First-principles data

With ωB97X-D3(BJ), we obtain for gaseous AsCl2(OiPr) (name: dichloro(isopropoxy)arsine) an As–Cl distance (center to ligand) of 2.184 Å, an As–O separation of 1.733 Å, a θ_Cl-As-Cl of 97 degrees and an angle Cl-As-O of 100 degrees.